DFT results

With r2SCAN + harmonic transition-state theory, we obtain for $\mathrm{Cl_{i}}$ migration in Hf [P6$_{3}$/mmc, #194] (in the (001) plane, along the fastest axis) (remark: not checked against measurements) a log10 of the diffusion coefficient in m²/s at 100 °C of -34.0, a log10 of the diffusion coefficient in m²/s at 400 °C of -21.5, a log10 of the diffusion coefficient in m²/s at 800 °C of -15.6, an Arrhenius activation energy E$_{a}$ of diffusion at 400 °C of 2.09 eV and a log10 of the diffusion pre-exponential factor D$_{0}$ (m²/s) at 400 °C of -5.8.
Calculations on $\mathrm{I_{i}}$ migration in IrSi [Pnma, #62] (I replacing Si at rest, the Si atom expelled, D along [100] (slowest direction)) with PBEsol + harmonic transition-state theory on rescaled r2SCAN geometries and vibrations (remark: not checked against measurements; the lowest interstitial has a host atom off its site, which may take a high barrier to reach; the small cell strains the interstitial, raising its energy; the small cell strains the saddle, raising its energy; one saddle of the network is mostly a move of host atoms, with an assumed prefactor; a lower path may have been missed; most of the impurity would be trapped at vacancies, so a measured diffusivity would be lower; reaching this path from the most stable site may cost more) yield a log10 of the diffusion coefficient in m²/s at 100 °C of -43.9, a log10 of the diffusion coefficient in m²/s at 400 °C of -27.4, a log10 of the diffusion coefficient in m²/s at 800 °C of -19.7, an Arrhenius activation energy E$_{a}$ of diffusion at 400 °C of 2.74 eV and a log10 of the diffusion pre-exponential factor D$_{0}$ (m²/s) at 400 °C of -6.8.